Simulation summary

According to optB88-vdW//rev-vdW-DF2, Sc(Me-amd)2 adsorbed on Sc/Si-terminated ScSi(010) (axes c < a < b) (Me-amd: N,N'-dimethylacetamidinate) (remark: the same calculation in rev-vdW-DF2 missed its lab check; the program warned about an electronic state) has an energy of formation from Sc(s), CH₄(g), NH₃(g) and H₂(g) of 2.63 eV.

At the DFT (PBEsol) level, a (100) superlattice of rutile TiO2 and SnO2 (2 and 1 cation planes in turn, stress-free, space group Pnn2, the ideal rutile cell's axes) (remark: the same calculation in PBEsol on the r2SCAN+rVV10 structure missed its lab check; the rutile cell can't hold a distortion that may lower it) shows an ε∞,aa of 5.80, an optical dielectric constant along the b axis of 5.95 and a high-frequency relative permittivity parallel to the c axis of 6.81.

According to r²SCAN-D4//ωB97X-D3(BJ), the gas-phase dissociative electron attachment e⁻ + AlMe2(NH2) → AlMe2 + NH2⁻ (remark: not checked against measurements) has a thermochemical threshold Eth(0 K) of 3.90 eV.

According to scalar-relativistic r²SCAN, an isolated system of one neutral zirconium atom and one neutral technetium atom (lowest electronic state found, relative to the separate atoms) (remark: not checked against measurements) has an E_int at R = 0.7 Å of 839.8 eV, an E_int at R = 0.8 Å of 508.5 eV and an E_int at R = 0.9 Å of 303.0 eV.

According to r²SCAN+rVV10, CH₂F₂/β-Si₃N₄(0001) with 6.0 NH₂ and 6.0 NH per nm² (coverage 0.67 per nm², intact) (remark: not checked against measurements) has a binding energy to the surface (negative if bound) of -0.40 eV.

According to harmonic transition-state theory on rev-vdW-DF2, the cleavage of adsorbed SiHI₃ into adsorbed SiHI₂ and one I adatom on the Si-terminated (021) face of TiSi₂ in the C49 structure (lattice constants ordered a < c < b) (remark: this method missed its lab check on barriers; the saddle is mainly another motion than the bond's breaking) has a lg(k_fwd/s⁻¹) at 200 °C of 11.2, a lg(k_fwd/s⁻¹) at 300 °C of 11.4, a lg(k_fwd/s⁻¹) at 400 °C of 11.6 and a log10 of the reaction probability per incident gas molecule at 300 °C of -0.5.

At the r2SCAN meta-GGA level, Al on the B site in zinc-blende AsB (neutral) shows an off-center displacement of Al of 0.00 angstrom.

At the HSE06 (partly with r²SCAN force constants) + T-matrix and Boltzmann transport level, C on the Ga site in zinc-blende GaP (space group No. 216) (charge -1, C relaxed off the site, no free-carrier scattering, 1e20 defects/cm³) (remark: the same calculation in r2SCAN missed its lab check on dopants that give free carriers; from a small supercell, whose images affect the defect strongly) shows a LTC at 300 K with the defect modelled solely by its mass difference ΔM of 75.9 W m-1 K-1.

At the transition-state theory on r²SCAN+rVV10 level, the reaction Si4H10(g) → Si2H5* + Si2H5* (dissociative adsorption; the two halves go to facing atoms of two dimer rows) at whichever two nearby dimer atoms give the lowest path (bare Si and bare Si) on clean Si(001)-(2×1) (2.36 nm² cell) (remark: this method missed its lab check on barriers; a lower path may exist; a state with two lone dangling bonds may have a lower, spin-polarized form) shows a log10 of the surface reaction rate constant in s⁻¹, starting from the adsorbed state, at 400 °C of 8.7, a log10 of the surface reaction rate constant in s⁻¹, starting from the adsorbed state, at 600 °C of 9.6, a log10 of the surface reaction rate constant in s⁻¹, starting from the adsorbed state, at 800 °C of 10.2 and a log10 of the surface reaction rate constant in s⁻¹, starting from the adsorbed state, at 1000 °C of 10.5.

According to r²SCAN with a full core hole, the mean spectrum of 8 random O atoms in amorphous In-Ga-Zn oxide (In:Ga:Zn = 4:2:3) (defect-free, quenched sample 3, 1 eV broadening, energy scale calibrated to ZnO's measured peak) (remark: such values missed their lab check; a learned potential made the glass) has a leading-edge position of the O K-edge XAS at σ_abs = 0.25 Mb of 532.05 eV, an O K-edge XAS centroid (528–548 eV) of 538.51 eV and an O K-edge XAS peak position (only peak) of 534.5 eV.

At the r²SCAN on r²SCAN+rVV10 geometries level, a surface O atom (bonded to 3 Al, and to Nb of the adsorbate; 0.1 Å below the adsorbate-free surface's top heavy atom; O-Al 1.82 to 1.99 Å, O-adsorbate Nb 2.17 Å) beside reacted NbCl5 (split into Cl4Nb (on Al and O) and Cl (on Al)) on clean (0001) face of Al₂O₃ in the alpha phase (coverage 0.73 per nm²) (remark: other products may be lower) shows a ground-state QTAIM charge of O of -1.54 e and a Bader charge on O in the core-hole state, including the charge of the hole of -0.94 e.

At the ωB97M-V//ωB97X-D3(BJ) level, the gas-phase dissociation GeEt2⁻ → GeEt⁻ + C2H5 (remark: not checked against measurements) shows a dissociation energy D_0 of 2.34 eV.